Calculated properties

formula	space group	system	theory	remark	photon energy at which the absorption coefficient reaches 1 μm⁻¹ [eV]
Sr₂TeF₂	P-3m1	gap: HSE06, wavelength: 589, thickness: 500	r²SCAN with independent particles and HSE06's gap, where absorption reaches 1 per μm	1.12 eV above the gap	3.73
CdZn₂O₃	Imm2	gap: HSE06, wavelength: 589, thickness: 500	r²SCAN+rVV10 with independent particles and HSE06's gap, where absorption reaches 1 per μm	-	1.72
MgAl₁₀O₁₆	R3m	gap: HSE06, wavelength: 193, thickness: 500	r²SCAN with independent particles and HSE06's gap, where absorption reaches 1 per μm	by direct transitions alone, 0.41 eV above the indirect gap	6.98
ScVO3	Pnma	gap: own, wavelength: 589, thickness: 500	r²SCAN+U+rVV10 with independent particles and r²SCAN+U+rVV10's gap, where absorption reaches 1 per μm	by direct transitions alone, 0.03 eV above the indirect gap	1.20
α-LiAlO2	R-3m	gap: G0W0, wavelength: 150, thickness: 500	r²SCAN with independent particles and G0W0's gap, where absorption reaches 1 per μm	by direct transitions alone, 0.11 eV above the indirect gap	10.21
Li2B2Se5	Cmcm	gap: HSE06, wavelength: 589, thickness: 500	r²SCAN with independent particles and HSE06's gap, where absorption reaches 1 per μm	0.35 eV above the gap	3.17
SrZn₂N₂	P-3m1	gap: own, wavelength: 589, thickness: 500	r²SCAN with independent particles and r²SCANh's gap, where absorption reaches 1 per μm	-	1.63